We ran PBEsol on HSE06 geometries on a Ni dopant on a Hf site (NiHf) in monoclinic HfO2 (P2_1/c) (charge +2, spin 1, about C1 symmetry, nucleus: O with 3 Hf at 2.14 to 2.20 Å, 2.58 Å from the atom with the most spin) (remark: a lower, rearranged state exists) and found that its isotropic ¹⁷O hyperfine coupling a is -12.6 MHz, its axial ¹⁷O hyperfine coupling b (A∥ = a + 2b) is -41.8 MHz, its quadrupole coupling eQVzz/h of ¹⁷O is -7.48 MHz and its net spin on the atom (in its Voronoi cell) is 0.538 electrons. We ran r2SCAN on HSE06 geometries on a P dopant on an Al site (PAl) in α-Al2O3 (charge -1, spin 1/2, about C3 symmetry, nucleus: O with 3 Al at 1.84 to 1.94 Å and 1 P at 1.88 Å, 1.88 Å from the atom with the most spin, mean of 3 alike) (remark: in a test radical the isotropic part was over 25% off the all-electron value) and found that its isotropic ¹⁷O hyperfine coupling a is 0.10 MHz and its axial ¹⁷O hyperfine coupling b (A∥ = a + 2b) is -7.10 MHz. When a complex of a Ge dopant on a Si site and a C dopant on a Si site (GeSi–CSi) in quartz (SiO2) (P3_221) (charge -1, spin 1/2, about C1 symmetry, nucleus: O with 1 C at 1.40 Å and 1 Si at 1.62 Å, 4.07 Å from the atom with the most spin) is calculated with r2SCAN on HSE06 geometries (remark: this charge is never the stable one; in a test radical the isotropic part was over 25% off the all-electron value), the isotropic ¹⁷O hyperfine coupling a is -18.6 MHz and the axial ¹⁷O hyperfine coupling b (A∥ = a + 2b) is -3.45 MHz. We ran PBEsol on HSE06 geometries on C on O's site next to a vacancy of O in HfZrO4 (Pc) (polar orthorhombic phase, Hf and Zr in alternate (001) planes, charge +3, spin 1/2, on the O site with 1 Hf and 2 Zr at a mean 2.11 Å and the O site with 2 Hf and 1 Zr at a mean 2.11 Å, about C1 symmetry, nucleus: O with 2 Hf at 2.13 to 2.28 Å and 2 Zr at 2.16 to 2.22 Å, 2.69 Å from the atom with the most spin) and found that its isotropic ¹⁷O hyperfine coupling a is -3.73 MHz, its axial ¹⁷O hyperfine coupling b (A∥ = a + 2b) is -6.09 MHz, its quadrupole coupling eQVzz/h of ¹⁷O is -0.64 MHz and its net spin on the atom (in its Voronoi cell) is 0.044 electrons. When a complex of an In vacancy and a Ga dopant on an In site (VIn–GaIn) in bixbyite In2O3 (Ia-3) (charge 0, spin 1/2, on the In site with 6 O at a mean 2.19 Å and the In site with 6 O at a mean 2.19 Å, about C1 symmetry, nucleus: O with 4 In at 2.17 to 2.23 Å, 3.6 Å from the atom with the most spin) is calculated with r2SCAN on HSE06 geometries (remark: in a test radical the isotropic part was over 25% off the all-electron value), the isotropic ¹⁷O hyperfine coupling a is -6.42 MHz and the axial ¹⁷O hyperfine coupling b (A∥ = a + 2b) is -4.05 MHz. We ran r2SCAN on HSE06 geometries on a vacancy of O next to a vacancy of Sr in tetragonal SrTiO3 (I4/mcm) (charge +1, spin 1/2, on the O site with 4 Sr and 2 Ti at a mean 2.49 Å, about C1 symmetry, nucleus: O with 2 Ti at 1.87 to 1.94 Å and 3 Sr at 2.77 to 2.84 Å, 2.68 Å from the atom with the most spin) (remark: this charge is never the stable one; some of the distortion may be the host's own; in a test radical the isotropic part was over 25% off the all-electron value) and found that its isotropic ¹⁷O hyperfine coupling a is -3.01 MHz and its axial ¹⁷O hyperfine coupling b (A∥ = a + 2b) is -3.70 MHz. When Fe on Ti's site in anatase TiO2 (I41/amd) (charge +2, spin 2, about Cs symmetry, nucleus: O with 1 Fe at 1.83 Å and 2 Ti at 2.04 to 2.06 Å, 1.83 Å from the atom with the most spin, mean of 2 alike) is calculated with DD-PBE0 on HSE06 geometries (remark: a lower, rearranged state exists), the isotropic ¹⁷O hyperfine coupling a is -6.81 MHz, the axial ¹⁷O hyperfine coupling b (A∥ = a + 2b) is -6.61 MHz, the quadrupole coupling eQVzz/h of ¹⁷O is -5.16 MHz and the net spin on the atom (in its Voronoi cell) is 0.172 electrons. We ran HSE06 on C on O's site in monoclinic ZrO2 (P21/c) (charge -1, spin 1/2, on the O site with 4 Zr at a mean 2.21 Å, about C1 symmetry, nucleus: O with 4 Zr at 2.14 to 2.32 Å, 2.69 Å from the atom with the most spin) (remark: this charge is never the stable one) and found that its isotropic ¹⁷O hyperfine coupling a is -16.9 MHz, its axial ¹⁷O hyperfine coupling b (A∥ = a + 2b) is -5.26 MHz, its quadrupole coupling eQVzz/h of ¹⁷O is -0.82 MHz, its field-gradient asymmetry η is 0.40, its net spin on the atom (in its Voronoi cell) is 0.035 electrons and its net s spin on the atom (in its PAW sphere) is 0.002 electrons. When an Au dopant on a Zn site (AuZn) in ZnO (charge +2, spin 1/2, about Cs symmetry, nucleus: O with 4 Zn at 1.94 to 1.98 Å, 3.09 Å from the atom with the most spin, mean of 2 alike) is calculated with HSE06, the isotropic ¹⁷O hyperfine coupling a is -4.27 MHz, the axial ¹⁷O hyperfine coupling b (A∥ = a + 2b) is -5.12 MHz, the quadrupole coupling eQVzz/h of ¹⁷O is -0.59 MHz, the field-gradient asymmetry η is 0.42, the net spin on the atom (in its Voronoi cell) is 0.028 electrons and the net s spin on the atom (in its PAW sphere) is 0.001 electrons. We ran r2SCAN on HSE06 geometries on a vacancy of Si in HfSiO4 (I41/amd) (charge 0, spin 1, about C1 symmetry, nucleus: O with 1 O at 1.21 Å and 2 Hf at 2.39 to 2.64 Å, 1.21 Å from the atom with the most spin) (remark: a lower, rearranged state exists; the state is in doubt; in a test radical the isotropic part was over 25% off the all-electron value) and found that its isotropic ¹⁷O hyperfine coupling a is -43.1 MHz and its axial ¹⁷O hyperfine coupling b (A∥ = a + 2b) is 33.9 MHz. When a C dopant on an O site (CO) in MgO (charge 0, spin 1, about D3d symmetry, nucleus: O with 6 Mg at 2.10 Å, 5.95 Å from the atom with the most spin, mean of 6 alike) is calculated with PBEsol on HSE06 geometries, the isotropic ¹⁷O hyperfine coupling a is -0.32 MHz, the axial ¹⁷O hyperfine coupling b (A∥ = a + 2b) is -0.23 MHz, the quadrupole coupling eQVzz/h of ¹⁷O is -0.03 MHz and the net spin on the atom (in its Voronoi cell) is 0.002 electrons. We ran DD-PBE0 on HSE06 geometries on Ni on Ga's site in β-Ga2O3 (C2/m) (charge 0, spin 1/2, on the Ga site with 6 O at a mean 2.00 Å, about C1 symmetry, nucleus: O with 3 Ga at 1.88 to 2.12 Å and 1 Ni at 1.97 Å, 1.97 Å from the atom with the most spin) and found that its isotropic ¹⁷O hyperfine coupling a is -14.8 MHz, its axial ¹⁷O hyperfine coupling b (A∥ = a + 2b) is -0.46 MHz, its quadrupole coupling eQVzz/h of ¹⁷O is -3.09 MHz and its net spin on the atom (in its Voronoi cell) is -0.006 electrons.